ThFe4Al8 intermetallic (I4/mmm, #139), -0.75% uniaxial strain along [110] | MACE-MPA-0 (machine-learned potential) | E(ε) − E(0): 0.428 meV/atom | uniaxial normal stress (compression negative): -1.214 GPa
Ta3W2C5 (Immm), +1% biaxial strain in the (001) plane, other dimensions held | MACE-MPA-0 (machine-learned potential) | E(ε) − E(0): 5.732 meV/atom | mean in-plane stress (negative in compression): 8.192 GPa
magnesium zinc oxide MgZnO2 (P3m1, #156), +2% uniaxial strain along [0001], other dimensions held | PET-OMAD-S+D3(BJ) (machine-learned potential) | E(ε) − E(0): 2.525 meV/atom | uniaxial normal stress (compression negative): 3.519 GPa
zirconium nitride Zr3N (R-3c, #167), -0.75% biaxial strain in the (0001) plane | LDA (VWN) (remark: doubtful: it includes the strain energy of another functional's geometry) | E(ε) − E(0): -1.486 meV/atom